Simulation summary

IrLi2As [F-43m, No. 216]
functional: r2SCAN
crystal density: 9.00 g/cc
E_hull (compound itself excluded from the hull): 175 meV atom⁻¹
cohesive energy per atom: 3.74 eV per atom
N(E_F): 0.49 per eV per atom

RuZr6Te2 [P-62m, No. 189]
functional: r2SCAN
crystal density: 7.69 g/cc
E_hull (compound itself excluded from the hull): 1 meV atom⁻¹
cohesive energy per atom: 5.66 eV per atom
N(E_F): 0.67 per eV per atom

RhBiS [Pca2_1, No. 29]
functional: r2SCAN+D4
crystal density: 9.74 g/cc
E_hull (compound itself excluded from the hull): 26 meV atom⁻¹
experiment: RhBiS (pyrite-type derivative, P213): density 9.88 g/cm³ (298 K, X-ray density)

12R-lead diiodide [R-3m, No. 166]
functional: r2SCAN+rVV10
crystal density: 6.01 g/cc
E_hull (compound itself excluded from the hull): -732 meV atom⁻¹
cohesive energy per atom: 2.74 eV per atom
experiment: PbI2 (2H, P-3m1): density 6.16 g/cm³; PbI2 (P-3m1): cohesive energy 2.02 eV per atom (heats of formation)

ilmenite-type TiSnO3 [R-3]
functional: LDA
crystal density: 4.91 g/cc

Li4PdH4 [P4/mmm]
functional: r2SCAN
crystal density: 2.84 g/cc
E_hull (compound itself excluded from the hull): 24 meV atom⁻¹
cohesive energy per atom: 2.64 eV per atom
N(E_F): 0.09 per eV per atom

Pt2LaSrSi2 [P-6m2, No. 187]
functional: r2SCAN
crystal density: 8.17 g/cc
E_hull (compound itself excluded from the hull): 84 meV atom⁻¹
cohesive energy per atom: 5.49 eV per atom
N(E_F): 0.70 per eV per atom

ZnNa2GeSe4 [I-4, No. 82]
functional: r2SCAN+rVV10
crystal density: 4.04 g/cc
E_hull (compound itself excluded from the hull): 20 meV atom⁻¹
cohesive energy per atom: 3.21 eV per atom